Calculated properties

At the HSE06 ΔSCF on r2SCAN+rVV10 geometries level, a surface Ge atom (bonded to 3 Ge, and to C of the adsorbate; 0.6 Å below the adsorbate-free surface's top heavy atom) beside intact adsorbed CF3COOH on bare Ge(100), with buckled dimers (p(2×2)) (coverage 0.78 per nm²) (remark: a 3p hole stands in for the 3d one) shows an EB(Ge 3d5/2) (adsorbate-free surface E_vac = 0, calibrated to one experimental line) of 33.83 eV and a Ge 3d5/2 binding energy shift relative to the substrate peak of 0.01 eV.